We ran DFT-HSE06 on F_O in low-density a-InGaZnO4 (5.53 g/cm³) (O site with Zn–O bonds of 2.07 and 2.17 Å and In–O bonds of 2.09 and 2.15 Å before substitution) (remark: a learned potential made the glass; not checked against measurements; one site in one model; includes a lasting rearrangement of the glass) and found that its transition level below conduction band (+1/-1) is -0.55 eV.